First-principles data

Compound & Symmetry & Case & Functional & Mean atomic volume [A^3/atom] \\
\hline
C7 Mo6 W1 & No. 187 & at 6 gigapascals & rev-vdW-DF2 & 10.2 \\
Cd13 Cs1 & No. 226 & - & GGA-PBEsol & 23.4 \\
Pb1 S2 Sn1 & No. 166 & - & SevenNet-l3i5 (machine-learned potential) & 26.0 \\
Pb1 S2 Zn1 & No. 99 & at 1 gigapascals & rev-vdW-DF2 & 22.1 \\
H2 K1 Na1 S2 & No. 6 & - & r²SCAN & 20.5 \\
Ge4SSe3 & Pm & +1% uniaxial strain along [100] & r²SCAN+rVV10 & 23.2 \\
NbW2Ge3Si3 & I4mm & +2% biaxial strain in the (100) plane & GGA-PBEsol & 14.8 \\
As1 Mn2 P1 & No. 31 & - & MACE-MPA-0 (machine-learned potential) & 12.9 \\
Ge4 Si1 Sn3 & No. 8 & under biaxial strain of +1% in the (001) plane & r²SCAN & 27.2 \\
Cd5 S1 Te4 & No. 160 & +0.8% uniaxial strain parallel to [112̄0] & PET-OMat-S (machine-learned potential) & 34.3 \\
Cr3 Cu1 Zn4 & No. 229 & - & PET-OMat-S (machine-learned potential) & 14.2 \\
Al2PAs & R3m & +1.2% biaxial strain in the (0001) plane & PET-OMat-S (machine-learned potential) & 22.6 \\
C4 Hf1 Zr3 & No. 123 & under biaxial strain of -0.5% in the (001) plane & GGA-PBEsol & 12.5 \\
SrHgCl3 & R3c & - & vdW-DF-C09 & 29.8 \\
In3 Li2 Pb1 Sn2 & No. 47 & under biaxial strain of +1.5% in the (001) plane & PW91 & 25.7 \\
HfSSe & P3m1 & - & rev-vdW-DF2 & 23.4 \\